Calculated properties

formula & case & theory & remark & isotropic ⁶⁹Ga hyperfine coupling a [MHz] & axial ⁶⁹Ga hyperfine coupling b (A∥ = a + 2b) [MHz] \\
\hline
wurtzite gallium mononitride & tin incorporated on the gallium sublattice complexed with the hydrogen interstitial (Sn$_{\mathrm{Ga}}$–H$_{\mathrm{i}}$), charge +1, spin 1/2, about Cs symmetry, nucleus: Ga with 4 N at 1.93 to 1.97 Å, 3.2 Å from the atom with the most spin & PBEsol on HSE06 geometries & this charge is never the stable one; the isotropic part lacks core polarization & -12.1 & -0.54 \\